{"formula": "beta′-ZnAu", "case": "under biaxial strain of +2% in the (001) plane", "xc": "PBEsol", "frequency of the lowest Γ-point optical mode (negative values denote imaginary frequencies) [cm^-1]": 135.6}
{"formula": "NbScP2I2", "sg": "Pm, monoclinic", "xc": "PET-OMAD-S+D3(BJ) (machine-learned potential)", "frequency of the lowest Γ-point optical mode (negative values denote imaginary frequencies) [cm^-1]": 83.86}
{"formula": "PbSn2Si", "sg": "P-4m2, tetragonal", "xc": "PBEsol", "frequency of the lowest Γ-point optical mode (negative values denote imaginary frequencies) [cm^-1]": 32.67}
{"formula": "MoHfC2", "sg": "P4/mmm, tetragonal", "case": "in the TaMoC2 lattice", "xc": "PBEsol", "frequency of the lowest Γ-point optical mode (negative values denote imaginary frequencies) [cm^-1]": 182.2}
{"formula": "GeSi5", "sg": "I-4m2, tetragonal", "xc": "PET-OMAD-S (machine-learned potential)", "frequency of the lowest Γ-point optical mode (negative values denote imaginary frequencies) [cm^-1]": 105.7}
{"formula": "CaF2", "sg": "Fm-3m", "case": "+1.5% uniaxial strain along [110]", "xc": "PBE+D3(BJ)", "frequency of the lowest Γ-point optical mode (negative values denote imaginary frequencies) [cm^-1]": 231.7}
{"formula": "Al2NiRu", "sg": "P4/mmm, tetragonal", "case": "+4.5% shear, axes [100] and [001]", "xc": "PBE", "frequency of the lowest Γ-point optical mode (negative values denote imaginary frequencies) [cm^-1]": 154.3}
{"formula": "Sn3PbS4", "sg": "R-3m, rhombohedral", "xc": "PBE", "frequency of the lowest Γ-point optical mode (negative values denote imaginary frequencies) [cm^-1]": -46.53}
{"formula": "LaLuO3", "sg": "P63/mmc", "xc": "MACE-MPA-0 (machine-learned potential)", "frequency of the lowest Γ-point optical mode (negative values denote imaginary frequencies) [cm^-1]": 54.95}
{"formula": "Sn2Ge3", "sg": "Cm, monoclinic", "xc": "GFN1-xTB (tight binding)", "frequency of the lowest Γ-point optical mode (negative values denote imaginary frequencies) [cm^-1]": 39.12}
{"formula": "BC8 elemental silicon", "case": "at 1.5 GPa", "xc": "EDIP (force field)", "frequency of the lowest Γ-point optical mode (negative values denote imaginary frequencies) [cm^-1]": 92.56}
{"formula": "B2 CoGa", "sg": "Pm-3m", "case": "+1% biaxial strain in the (110) plane", "xc": "SevenNet-0 (machine-learned potential)", "frequency of the lowest Γ-point optical mode (negative values denote imaginary frequencies) [cm^-1]": 174.1}
{"formula": "ZnCuO2", "sg": "P3m1, trigonal", "xc": "SevenNet-0 (machine-learned potential)", "frequency of the lowest Γ-point optical mode (negative values denote imaginary frequencies) [cm^-1]": 47.76}
{"formula": "HgCdSe2", "sg": "P3m1, trigonal", "case": "-0.75% axial strain in the [1-100] direction", "xc": "PET-OMat-S (machine-learned potential)", "frequency of the lowest Γ-point optical mode (negative values denote imaginary frequencies) [cm^-1]": 28.64}
{"formula": "AlPd5I2", "case": "free-standing 2D crystal, uniaxially strained in-plane by +1.5%, normal to a shortest lattice vector", "xc": "PBEsol", "frequency of the lowest Γ-point optical mode (negative values denote imaginary frequencies) [cm^-1]": 58.96}
{"formula": "CuBi", "sg": "P63/mmc, hexagonal", "xc": "PBE", "frequency of the lowest Γ-point optical mode (negative values denote imaginary frequencies) [cm^-1]": 53.31}